First-principles data

With RPBE//rev-vdW-DF2, we obtain for the surface step CH₃N(CH₂)CHCN(CH₃)CH₃* + O* → CH₃N(CH)CHCN(CH₃)CH₃* + OH* on the (0001) face of cobalt an E_a relative to separately adsorbed reactants of 1.30 eV.

Calculations on the reaction BH₃* + F* → BH₂* + HF* on Mo(110) precovered with 7.1 F per nm² (lateral cell area: 1.12 nm²) with r²SCAN+rVV10//rev-vdW-DF2 (remark: the same calculation in rev-vdW-DF2 missed its lab check on clean surfaces' barriers; the layer rearranges into a higher form than its reference, and a lower one may exist) yield an E_a relative to separately adsorbed reactants of 1.62 eV and a TS energy shift, covered minus clean surface, gas-referenced of 0.34 eV.

Calculations on the reaction SiF* + H* → HF* + Si* on Si-terminated C54-TiSi2(111) with rev-vdW-DF2 (remark: this method missed its lab check; a lower path, on which other bonds change too, may exist) yield an E_a relative to separately adsorbed reactants of 1.75 eV.

With RPBE//rev-vdW-DF2, we obtain for the surface reaction NH₃(ads) + F(ads) → NH₂(ads) + HF(ads) on N-terminated ε-TaN(10-11) (remark: the saddle has no imaginary mode on a rigid slab; a reactant or product has no intact minimum) an E_a relative to separately adsorbed reactants of 2.12 eV.

Calculations on the reaction TiCl* + H* → Ti* + HCl* on Al-terminated γ-TiAl(110) with r²SCAN+rVV10//rev-vdW-DF2 (remark: the same calculation in rev-vdW-DF2 missed its lab check; the energy of spin polarization is rev-vdW-DF2's; the slab's lower magnetic state isn't used; the top lies below the separated reactants or products) yield an E_a relative to separately adsorbed reactants of 2.71 eV.

Calculations on the surface step CHCHCHCHC* + O* → CHCCHCHC* + OH* on the (10-11) face of ruthenium with rev-vdW-DF2 (remark: this method missed its lab check) yield an E_a relative to separately adsorbed reactants of 1.70 eV.

With optB88-vdW//rev-vdW-DF2, we obtain for cyclo[CCCH₂CH₂CCCH₂CH₂]_ad + O_ad → cyclo[CCCH₂CH₂CCCH₂CH]_ad + OH_ad on the (211) surface of Ir (remark: the same calculation in rev-vdW-DF2 missed its lab check) an E_a relative to separately adsorbed reactants of 1.66 eV.

With r²SCAN+rVV10//rev-vdW-DF2, we obtain for the surface step CH₃CH(C)NCHC* + O* → CH₃C(C)NCHC* + OH* on the (111) face of nickel (remark: the same calculation in rev-vdW-DF2 missed its lab check) an E_a relative to separately adsorbed reactants of 0.78 eV.

With r²SCAN+rVV10//rev-vdW-DF2, we obtain for the reaction SiH4* + Cl* → SiH3* + HCl* on Rh(111) precovered with 6.0 Cl per nm² (1.01 nm² cell) (remark: the same calculation in rev-vdW-DF2 missed its lab check on clean surfaces' barriers; a pose with a barely broken bond is lower; an adsorbed state may be short-lived; it may split as it lands; the slab's lower magnetic state isn't used) an E_a relative to separately adsorbed reactants of 0.75 eV.

With RPBE//rev-vdW-DF2, we obtain for RhCl(CO)₂(ad) + H(ad) → Rh(CO)₂(ad) + HCl(ad) on RhSi(011) (MnP prototype, Si termination, b < a < c) an E_a relative to separately adsorbed reactants of 0.98 eV.

Calculations on the WBr₅* + SiH₃* → WBr₄* + SiH₃Br* step on the (112) surface of tetragonal WSi₂ with Si termination with r²SCAN+rVV10//rev-vdW-DF2 (remark: the same calculation in rev-vdW-DF2 missed its lab check; further bonds break past the saddle; the top lies below the separated reactants or products) yield an E_a relative to separately adsorbed reactants of 0.09 eV.

With rev-vdW-DF2, we obtain for the reaction SiF* + H* → HF* + Si* on Si-terminated tetragonal MoSi₂(112) (remark: this method missed its lab check; the surface itself rearranges) an E_a relative to separately adsorbed reactants of 1.99 eV.